Calculated properties

Q: What does r2SCAN give for La₂MgSn₂ [P4/mbm, no. 127]?
A: The ε″ (interband, 0.5 eV) is 19, the ε″ (interband, 0.75 eV) is 18, the ε″ (interband, 1 eV) is 15, the ε″ (interband, 1.25 eV) is 18, the ε″ (interband, 1.5 eV) is 19 and the ε″ (interband, 2 eV) is 21.

Q: What does r2SCAN give for CoMoTa₂ [P4/mmm, no. 123]?
A: The ε″ (interband, 3 eV) is 21 and the ε″ (interband, 5 eV) is 15.